Simulation summary

| crystal | space group | system | method | remark | result | lab value |
|---|---|---|---|---|---|---|
| CuBGe4N4 | P-43m | - | r2SCAN meta-GGA | - | conduction-band effective mass 0.45 m0 | - |
| Fe1 V1 | P4/nmm, No. 129 | - | AM05 | - | net spin moment 0.7 Bohr magnetons per atom | Fe1 V1 (CuZn type, Pm-3m): saturation moment per atom 0.49 μB (0 K, ordered state) |
| La1 Na1 O8 S1 Se1 | P3m1, No. 156 | - | r2SCAN meta-GGA | doubtful | conduction-band effective mass 0.96 m0 | - |
| ceria (ceric oxide) | Fm-3m, No. 225 | - | HSE06 hybrid DFT | - | theoretical band-gap energy 3.6 eV | band gap 3.2 eV (cubic) |
| Al7 Mo6 | R-3m, No. 166 | - | PET-OMat-S (machine-learned potential) | - | cell volume per atom 15 A^3/atom | - |
| Co5 In6 Ni1 | Cmmm, No. 65 | - | GGA-PBEsol | - | cell volume per atom 15 A^3/atom | - |
| Al1 Ga4 P5 | I-4m2, No. 119 | at 4.5 gigapascals | DD-r²SCANH | - | theoretical min. direct gap 2.274 eV; median optical transition energy E$_{med}$ 5.654 eV | - |
| Bi4 Li1 O14 Sb3 | C2/c, No. 15 | - | r2SCAN meta-GGA | - | E$_f$ -1.5 eV atom⁻¹ | - |
| NbW5Mo | Fmm2 | +1.5% biaxial strain in the (001) plane | r2SCAN meta-GGA | - | a-axis lattice constant 3.226 Å; unit cell dimension b 4.565 Å; c 31.17 Å; crystal density 16.04 g/cm³; average nearest-neighbor distance ⟨d$_{NN}$⟩ 2.733 Å; d$_{min}$(W–first shell) 2.719 Å | - |
| Ge3 N1 | Cmmm, No. 65 | - | optPBE-vdW | - | E$_f$ 0.5 eV atom⁻¹ | - |
| Al4 Cu1 Ir2 | R-3m, No. 166 | +1.5% equibiaxial strain in (0001) | PET-OMAD-S (machine-learned potential) | - | cell volume per atom 15 A^3/atom | - |
| In3 Se4 | R-3m, No. 166 | ε = -3.6% along [1-100], all other strain components zero | r²SCAN+D3(BJ) | - | near-Fermi-level density of states (DOS, window half-width ≈ 0.2 eV) 0.154 states/eV per atom; E(ε) − E(0) 10.80 meV per atom; stress along the uniaxial loading direction (positive for tension) -3.874 GPa | - |
| cubic strontium titanium trioxide | - | shear strain of +1.5% between the [001] and [110] directions | HSE06 hybrid DFT | - | threshold energy for strong absorption (10 per micrometer) 4.139 eV; optical reflectivity at a wavelength of 589 nm 14.43 %; refractive index at 589 nm 2.225; optical extinction coefficient at a wavelength of 589 nm 0.000; refractive index at 193 nm 2.164; optical extinction coefficient at a wavelength of 193 nm 1.531 | unstrained SrTiO3 (cubic, Pm-3m): refractive index 2.409 (at 589 nm, synthetic) |
| Al1 Au7 | Fm-3m, No. 225 | - | PBEsol+D3(BJ)-ATM | - | cell volume per atom 16 A^3/atom | - |
| TaWZr2S8 | P3m1 | - | GGA-PBEsol | - | near-Fermi-level density of states (DOS, window half-width ≈ 0.4 eV) 0.316 states/eV per atom | - |
| Bi1 Ca2 O6 Sc1 | R-3, No. 148 | - | GGA-PBEsol | doubtful | conduction-band effective mass 0.82 m0 | - |